DFT results

With PBEsol, we obtain for a neutral W-on-Ta antisite in MoP3TaW (Amm2) (30-atom cell, chemical potentials of the pure elements) a formation energy of 1.0 eV.
With rVV10, we obtain for a neutral vacancy on the Se sublattice (site 3 of 6) in Ge2SSe3Sn2 (Pm) (32-atom cell, chemical potentials of the pure elements) a formation energy of 2.3 eV.
Calculations on neutral O in an interstitial position in rhombohedral molybdenum diboride (24-atom supercell, B-rich conditions) with PBEsol yield a formation energy of 1.5 eV.
Calculations on a neutral Cu interstitial in Cd3Hg2S4Se (Cm) (30-atom cell, from the pure elements) with PBE+D4 (remark: doubtful: it includes the strain energy of another functional's geometry) yield a formation energy of 1.1 eV.
Calculations on a neutral Ga-on-Sb antisite (next to 3 Al and 1 Ga) in Al5As4GaSb2 (P1) (24-atom cell, chemical potentials of the pure elements) with PBE (remark: doubtful: it includes the strain energy of another functional's geometry) yield a formation energy of 1.5 eV.
Calculations on a neutral vacancy on the Ti sublattice in C3Hf2Ti (P-3m1) (24-atom cell, chemical potentials of the pure elements) with WC (remark: doubtful: it includes the strain energy of another functional's geometry) yield a formation energy of 9.4 eV.
With PET-OMat-S (machine-learned potential), we obtain for a neutral As-on-Al antisite in AlAs2B (R3m) (28-atom cell, chemical potentials of the pure elements) a formation energy of 2.0 eV.
With PBEsol, we obtain for a neutral vacancy on the Mg sublattice (site 2 of 2) in GeMg2O6Ti (R3) (40-atom cell, chemical potentials of the pure elements) a formation energy of 9.0 eV.
With r2SCAN, we obtain for a neutral Ge interstitial in GeMg2O6Si (R3) (40-atom cell, chemical potentials of the pure elements) (remark: doubtful: it includes the strain energy of another functional's geometry) a formation energy of 8.1 eV.
Calculations on a neutral P-on-As antisite in CuAu-ordered AsGa2P (P-4m2) (32-atom cell, chemical potentials of the pure elements) with SevenNet-l3i5 (machine-learned potential) yield a formation energy of -0.1 eV.
With r2SCAN, we obtain for a neutral O vacancy (next to 1 Ga and 2 Sc) in ScGa2AlO6 (Cm) (30-atom cell, from the pure elements) (remark: doubtful: it includes the strain energy of another functional's geometry) a formation energy of 5.2 eV.
Calculations on a neutral vacancy on the P sublattice in Al4As3P (P-43m) (32-atom cell, chemical potentials of the pure elements) with TPSS (remark: doubtful: it includes the strain energy of another functional's geometry) yield a formation energy of 4.6 eV.